First-principles data

With PBEsol, we obtain for In3AlGa2N6 [C2/m, no. 12] a hole effective mass (harmonic mean over directions) of 0.594 m₀. Calculations on a neutral W monovacancy (VW) (site 2 of 2) in W2MoCrN4 [Cm, no. 8] (vs. pure elements, 24 atoms/cell) with SevenNet-l3i5 (machine-learned potential) yield a ΔE_f of -0.29 eV. Calculations on a 2D slab of WSeTe [P63mc, no. 186] (2-layer stack) with r²SCAN yield a calculated smallest valence-to-conduction band gap at the same k-point of 0.834 eV. Calculations on CoNi [P4/mmm, no. 123] with PBEsol yield a mean atomic volume of 10.4 Å³/atom.